{"formula": "HgZnO2", "sg": "R3m", "xc": "PET-OMat-S (machine-learned potential)", "wavenumber of the lowest-lying optical phonon at the Brillouin zone centre (negative if imaginary) [cm^-1]": 35.85}
{"formula": "Pb2GaNbO6", "sg": "P4/mmm", "xc": "MACE-MPA-0 (machine-learned potential)", "wavenumber of the lowest-lying optical phonon at the Brillouin zone centre (negative if imaginary) [cm^-1]": -131.1}
{"formula": "BaSrO2", "sg": "R-3m", "case": "-4.5% biaxial strain in the (0001) plane, other dimensions held", "xc": "PBEsol+D3(BJ)", "wavenumber of the lowest-lying optical phonon at the Brillouin zone centre (negative if imaginary) [cm^-1]": 88.93, "ε∞ (isotropic average)": 4.269}
{"formula": "Mg3CdN2I2", "sg": "Cmm2", "xc": "DFT (PBEsol)", "wavenumber of the lowest-lying optical phonon at the Brillouin zone centre (negative if imaginary) [cm^-1]": 62.90}